compound; space group; case; functional; remark; formation energy [eV]
trigonal RaGaAs; P3m1, no. 156; neutral As-on-Ga antisite, relative to the pure elements, supercell of 27 atoms; PBEsol; doubtful; 0.06
TaNbNi; Fmmm; neutral Ni vacancy, 36-atom cell, from the pure elements; MACE-MPA-0 (machine-learned potential); -; 2.37
In5AlAsSb5; Cm; neutral In-on-Sb antisite (site 4 of 5), 36-atom cell, from the pure elements; HSE06; doubtful: it includes the strain energy of another functional's geometry; 2.14
monoclinic MgPtAu6; C2/m, no. 12; neutral Au-on-Pt antisite, relative to the pure elements, supercell of 32 atoms; HSE06; doubtful: it includes the strain energy of another functional's geometry; 0.30
cubic Sc2PdCu; Fm-3m, no. 225; neutral Cu vacancy, relative to the pure elements, supercell of 32 atoms; HSE06; doubtful: it includes the strain energy of another functional's geometry; 0.99
tetragonal Sc4MoAl3; I4/mmm, no. 139; neutral Al vacancy (8-fold site), relative to the pure elements, supercell of 32 atoms; r²SCAN+SOC; doubtful: it includes the strain energy of another functional's geometry; 2.39
triclinic InGa6AlP8; P1, no. 1; neutral Al-on-Ga antisite (site 5 of 6), relative to the pure elements, supercell of 32 atoms; r²SCAN+D3(BJ)-ATM; -; -0.11
triclinic Ge6SSe3Te2; P1, no. 1; neutral Ge-on-Se antisite (site 1 of 3), relative to the pure elements, supercell of 36 atoms; LDA; doubtful: it includes the strain energy of another functional's geometry; 1.57
hexagonal Zr5Sb3Se; P6_3/mcm, no. 193; neutral Se interstitial, relative to the pure elements, supercell of 36 atoms; BLYP; doubtful: it includes the strain energy of another functional's geometry; 4.21
monoclinic Sn3GeSi12; Cm, no. 8; neutral Sn-on-Si antisite (site 5 of 12), relative to the pure elements, supercell of 32 atoms; PBEsol; doubtful: it relaxed to a cell whose proportions differ from the given one's by over 8%; 0.64
trigonal GaAl7P8; P3m1, no. 156; neutral P vacancy (site 4 of 8), relative to the pure elements, supercell of 64 atoms; MACE-MPA-0+D3(BJ) (machine-learned potential); -; 3.55
orthorhombic Ag2SnGeTe4; Fmm2, no. 42; neutral Ag-on-Ge antisite, relative to the pure elements, supercell of 32 atoms; BEEF-vdW; doubtful: it includes the strain energy of another functional's geometry; 0.35
MgScPt4Si2; Amm2; neutral Mg-on-Si antisite (9-fold site), 24-atom cell, from the pure elements; TM; doubtful: it includes the strain energy of another functional's geometry; 1.13
tetragonal Ti2PdAl8; P4/mmm, no. 123; neutral Al vacancy (site 1 of 3), relative to the pure elements, supercell of 44 atoms; r2SCAN; doubtful; 1.38
tetragonal Tl6SI4; P4/mnc, no. 128; neutral I vacancy, relative to the pure elements, supercell of 44 atoms; PBEsol; -; 2.65
vacancy-ordered double perovskite Cs2TeCl6; -; neutral Te-on-Cl antisite, relative to the pure elements, supercell of 36 atoms; SevenNet-l3i5+D3(BJ) (machine-learned potential); -; 2.17
rhombohedral Fe4NiGa2; R-3m, no. 166; neutral C in an interstitial position, relative to the pure elements, supercell of 28 atoms; r²SCAN+rVV10; doubtful: it includes the strain energy of another functional's geometry; 1.66
Pb3CdSSe3; P1; neutral Cd-on-Pb antisite (site 1 of 3), 32-atom cell, from the pure elements; PET-OMAD-S (machine-learned potential); -; 0.22
monoclinic NaBiHf2O6; C2/m, no. 12; neutral O vacancy (2-fold site), relative to the pure elements, supercell of 30 atoms; r2SCAN; doubtful; 4.57
trigonal Ga7AlN6P2; P3m1, no. 156; neutral P vacancy (next to 4 Ga), relative to the pure elements, supercell of 48 atoms; SG4; doubtful: it includes the strain energy of another functional's geometry; -0.45
tetragonal TiCoNi2Al4; P4/mmm, no. 123; neutral Co-on-Al antisite, relative to the pure elements, supercell of 32 atoms; HSE06; doubtful: it includes the strain energy of another functional's geometry; 1.43
orthorhombic Ca2Ag5Zn5; Pmmm, no. 47; neutral Ca vacancy (next to 10 Ag and 8 Zn), relative to the pure elements, supercell of 24 atoms; PBEsol; -; 2.77
hexagonal La2Ni2GeSi; P-6m2, no. 187; neutral Ge vacancy, relative to the pure elements, supercell of 24 atoms; AM05; doubtful: it includes the strain energy of another functional's geometry; 2.84
orthorhombic Mg6Ir; Cmcm, no. 63; neutral Ir-on-Mg antisite (next to 2 Ir and 7 Mg), in the iridium-rich limit, using a cell of 42 atoms; r2SCAN; -; 0.40
trigonal Hf2TiC3; P-3m1, no. 164; neutral Hf vacancy (site 2 of 2), relative to the pure elements, supercell of 48 atoms; HSE06; doubtful: it includes the strain energy of another functional's geometry; 11.05
CrMn2Al; P4/mmm; neutral Mn-on-Cr antisite, 32-atom cell, from the pure elements; SevenNet-l3i5 (machine-learned potential); -; 0.66
VCuZn6; P4/mmm; neutral V-on-Zn antisite (next to 2 Cu, 2 V and 8 Zn), 32-atom cell, from the pure elements; optB88-vdW; doubtful: it includes the strain energy of another functional's geometry; 0.32
cubic Ba2RuAlO6; Fm-3m, no. 225; neutral Ba vacancy, relative to the pure elements, supercell of 30 atoms; HSE06; "not the ground state; doubtful: it includes the strain energy of another functional's geometry"; 9.90
Na3BS3; C2/c; neutral B vacancy, 28-atom cell, from the pure elements; SevenNet-l3i5 (machine-learned potential); -; 2.23
monoclinic YInGeS4; P2_1, no. 4; neutral Y-on-In antisite, relative to the pure elements, supercell of 28 atoms; PBEsol; -; -2.39
spinel CdIn2Se4; Fd-3m; neutral Cd vacancy, 28-atom cell, from the pure elements; PBEsol; -; 2.90
rhombohedral ZnIn2GeO6; R3, no. 146; neutral Cu in an interstitial position, relative to the pure elements, supercell of 40 atoms; rev-vdW-DF2; doubtful: it includes the strain energy of another functional's geometry; 3.92